Simulation summary

P_Si in Mo3Si(110) (Si-terminated, top-plane site) by rev-vdW-DF2 => height of P above the clean surface's top atoms -0.07 Å, displacement of P from the lattice site 0.07 Å, distance from P to the nearest Mo 2.45 Å, Bader charge of P -0.87 e, largest displacement of a host atom 0.06 Å
a-HfO2 slab with 6.7 surface OH per nm², reaction Hf(NMe2)4 → HfC8H24N4(H)* (in which the surface's O-H bond parts, with what it took from the surface in brackets; Hf(NMe2)4 = tetrakis(dimethylamido)hafnium) at a full inhibitor layer of hexafluoroacetylacetone (enol) (bound by Hhfac + OH* → C5HO2F6* + H2O; 2.5 per nm²), less one molecule per cell,, at a gas pressure of 10 Pa, in a 1.19 nm² simulation cell by transition-state theory on r²SCAN+rVV10 (remark: not checked against measurements; one patch of a glass that a learned potential made; the reference layer relaxed to a lower form; with estimated vibrations) => log10 of the prefactor of the reaction from the adsorbed state in s⁻¹ (250 °C) 9.9
(-111)-oriented β-ZrF4 surface, reaction Zr* + 4 F* + PMe3(g) → Zr vacancy + ZrF4(PMe3)(g) at a top Zr atom (originally bonded to 6 F), lateral cell area of 1.80 nm² by rev-vdW-DF2//r²SCAN+rVV10 (remark: not checked against measurements) => overall reaction energy per atom removed 1.23 eV
clean Si(111)-2×2 with adatoms, band of the symmetric Si-H stretch of SiH2 bonded to two Si (one mode per cell) at the reacting site after the step Si2H6(g) → Si2H5* + H* (at an adatom and the nearest rest atom (bare Si and bare Si)), 1.5 nm² cell by PBEsol (remark: not checked against measurements; the product may have lower forms; rough, from few k-points) => infrared intensity (per cell, summed over both in-plane directions) 68 km/mol
h-boron nitride, interstitial W atom by r²SCAN+rVV10 with HSE06 band edges (remark: a lower state may be missing; such peaks were too low in GaN) => emission peak if radiative (electron capture at charge +1) 2.53 eV
reaction Al(Me-amd)I* → Al(Me-amd)* + I* on Al-terminated θ-CuAl2(001), Me-amd: N,N'-dimethylacetamidinate by optB88-vdW//rev-vdW-DF2 (remark: this method puts whole depositions too far uphill) => reaction energy (each species adsorbed separately) 0.38 eV
SiO2 on Si0.75Ge0.25(001) strained to Si, O atom (bonded to 2 Si at 1.62 to 1.64 Å with an angle of 133°; 3.4 Å from the defect's centre; 3.0 Å into the amorphous SiO2 from the interface) at an O vacancy (charge 0; 0.7 Å into the amorphous SiO2 from the interface) in a stack by PBEsol ΔSCF on HSE06 geometries (remark: atoms' shifts narrowly missed their lab check; one small model of the interface; the alloy is an ordered stand-in) => core-level O 1s binding-energy shift (relative to the same atom without the defect) 0.00 eV, initial-state part of the O 1s shift (relative to the same atom without the defect) 0.06 eV, final-state (screening) part of the O 1s shift (relative to the same atom without the defect) -0.06 eV
a-Al2O3 slab with 7.2 surface OH per nm², reaction CoCp(CO)2 → Co(CO)2* + C5H5* (CoCp(CO)2 = dicarbonyl(cyclopentadienyl)cobalt), lateral cell area: 1.11 nm² by ωB97M-V//r²SCAN+rVV10 (remark: r2SCAN+rVV10 missed its lab check on barriers; a higher saddle may lie on the way; one patch of a glass that a learned potential made; other bonds change too; the saddle covers only part of the step; the slab has a lower form) => transition-state energy (relative to the separated reactants) 1.18 eV
wurtzite AlN (P63mc), Zn on Al's site next to interstitial H, charge 0, C3v symmetry, local vibrational mode: the only one, mainly a stretch of N-H by r²SCAN => harmonic wavenumber 3492 cm-1, harmonic wavenumber (D in place of the defect's H) 2537 cm-1, harmonic wavenumber (¹⁵N in place of ¹⁴N at an N 1.01 Å from the defect's H) 3485 cm-1
AlSb (F-43m), Ru on Al's site by r²SCAN+rVV10 (remark: this charge state isn't settled) => Bader charge of the Ru atom (defect charge -1) -0.31 e, Bader charge of the Ru atom (defect charge -2) -0.24 e
Ir deposition on Ir(111) by thermal ALD with sequential exposures to the amidinate Ir(Me-amd)(CO)2 and to H2, doses: 10 Pa for 2 s then 100 Pa for 10 s, with 5 s purges, Me-amd: N,N'-dimethylacetamidinate by a mean-field microkinetic model on RPBE//rev-vdW-DF2 (worse than guessing on published processes) (remark: this model missed its lab check; the model has no sink for the precursor's carbon, so any that stays limits growth; unlimited, CVD-like growth from an endless supply of gas, with solid C favoured) => net Ir growth per cycle (200 °C) 0.33 atoms/nm²
hcp ruthenium, Vac_Ru-mediated W_Ru diffusion, path: the lowest for long-range travel by r²SCAN (remark: a rival form or path lies close; the same calculation in PBEsol missed its lab check) => lowest principal value of the saddle's elastic dipole less the ground state's orientation average (positive if it expands the crystal) 1.6 eV, middle principal value of the saddle's elastic dipole less the ground state's orientation average (positive if it expands the crystal) 6.7 eV, highest principal value of the saddle's elastic dipole less the ground state's orientation average (positive if it expands the crystal) 10.4 eV
amorphous SiO2 with an areal OH density of 4.1 groups/nm², reaction O-Si(OEt)3* + H2O → O-Si(OH)(OEt)2* + EtOH (co-reactant's ligand exchange; following O-H* + Si(OEt)4 → O-Si(OEt)3* + EtOH; the grafted Si is bonded to one O of the surface), 1.45 nm² slab cell by r²SCAN+rVV10 (remark: one patch of a glass that a learned potential made) => Si-O distance at the transition state (a bond that the reaction forms) 1.83 Å, H-O distance at the transition state (a bond that the reaction forms, shorter of two) 1.27 Å, H-O distance at the transition state (a bond that the reaction forms, longer of two) 1.51 Å, O-H distance at the transition state (a bond that the reaction breaks, shorter of two) 1.02 Å, O-H distance at the transition state (a bond that the reaction breaks, longer of two) 1.15 Å, Si-O distance at the transition state (a bond that the reaction breaks) 1.81 Å
InGaZnO4 in the amorphous phase, O atom (neighbours Ga at 1.93 Å (which has 5 O), In at 2.05 Å (5 O), In at 2.10 Å (6 O), Zn at 2.34 Å (5 O)), sample 1, generated by quenching, no defect introduced, smeared by 1 eV, energy axis anchored to the peak position measured for ZnO by r²SCAN with half a core hole (remark: such values missed their lab check; a learned potential made the glass) => onset of the O K-edge absorption (where the cross-section reaches 0.25 Mb) 531.99 eV, centroid of the O K-edge absorption (over 528 to 548 eV) 539.12 eV, peak energy of the O K-edge absorption (1st of 2 peaks) 533.8 eV, peak energy of the O K-edge absorption (2nd of 2 peaks) 540.4 eV
elementary step SiH2Cl* + * → SiHCl* + H* on NbSi2(10-12) with Si termination by optB88-vdW//rev-vdW-DF2 (remark: not checked against measurements) => reaction energy (each species adsorbed separately) -0.38 eV
cleavage of acac* into CH3C(O)CHC(CH2)O* and H* on Al/Sc-terminated Al3Sc(111), acac: acetylacetonate by harmonic transition-state theory on r²SCAN+rVV10//rev-vdW-DF2 (remark: the same calculation in rev-vdW-DF2 missed its lab check on barriers) => log10 of the forward rate constant in s⁻¹ (200 °C) 5.7, log10 of the forward rate constant in s⁻¹ (300 °C) 6.9, log10 of the forward rate constant in s⁻¹ (400 °C) 7.7, log10 of the backward rate constant in s⁻¹ (300 °C, per site at unit coverages) 4.8